PdCo2B [#63]
functional: PET-OMat-S (machine-learned potential)
E_f: -0.12 eV per atom

Pb3Cd2S5 [#160]
functional: rev-vdW-DF2
E_f: -0.63 eV per atom

Ca3RhO6 [#225]
functional: DFT (r2SCAN)
E_f: -2.03 eV per atom

Cs3RbOCl2 [#71]
functional: MACE-MPA-0 (machine-learned potential)
E_f: -1.61 eV per atom

Li2BeSn [#216]
functional: DFT (LDA)
E_f: -0.24 eV per atom

VCuSn2 [#123]
functional: N12
remark: not the ground state; doubtful
E_f: 0.05 eV per atom

YCo2P2 [#129]
functional: hybrid DFT (HSE06)
remark: doubtful: it includes the strain energy of another functional's geometry
E_f: -0.95 eV per atom

Pd3Sn [#194]
functional: SevenNet-0 (machine-learned potential)
E_f: -0.49 eV per atom

AgYS2 [Amm2]
functional: DFT (PBEsol)
E_f: -1.32 eV per atom

PbSrAsBr [R3m]
functional: rev-vdW-DF2
E_f: -1.24 eV per atom

Sc2ZrNiCu2Al3 [Amm2]
functional: DFT (PBEsol)
E_f: -0.54 eV per atom

Pb2Bi2S5 [#156], P3m1 ordering, 36% unlike pairs
functional: rev-vdW-DF2
E_f: -0.53 eV per atom

ordered SnSe0.25S1.25Te0.5 [#1]
functional: r²SCAN+D3(BJ)
E_f: -0.41 eV per atom

ZrSnSe4 [#10]
functional: revTPSS
remark: doubtful: it includes the strain energy of another functional's geometry
E_f: -0.86 eV per atom

W2VSnTe8 [#156]
functional: rMS-RPBEl
remark: doubtful: it includes the strain energy of another functional's geometry
E_f: 0.02 eV per atom

ordered Mg0.25Cd0.25Zn0.5Te0.25Se0.75 [#6]
functional: SevenNet-0 (machine-learned potential)
E_f: -0.73 eV per atom